Computed values

crystal  theory  remark  log10 of the upper limit to the rate constant in s⁻¹ at 300 °C in 100 Pa of N₂
gas-phase reaction SiBr2Cl2 → SiBrCl2 + Br  a collision-limit estimate on r2SCAN-D4//PBE0-D3(BJ) with Lindemann falloff  not checked against measurements  -16.8
gas-phase reaction TiF3 → TiF2 + F  a collision-limit estimate on r2SCAN-D4//PBE0-D3(BJ) with Lindemann falloff  not checked against measurements  -42.4
gas-phase reaction SiBr3CH3 → SiBr3 + CH3  a collision-limit estimate on PBE0-D3(BJ) with Lindemann falloff  not checked against measurements  -14.4
gas-phase reaction SiI3OCH(CH3)2 → SiI2OCH(CH3)2 + I  a collision-limit estimate on ωB97M(2)//PBE0-D3(BJ) with Lindemann falloff  not checked against measurements  -9.5